Calculations on BaReO₃Cl₃ [Cc, no. 9] with r²SCAN+rVV10 yield a computed bandgap of 2.78 eV.
With r²SCAN0, we obtain for MgSiO₃ [Pna2₁, no. 33] a computed bandgap of 8.11 eV. Experimentally, MgSiO3 (enstatite, Pbca) has a band gap of 8.8 eV (300 K, normal-incidence specular reflectance).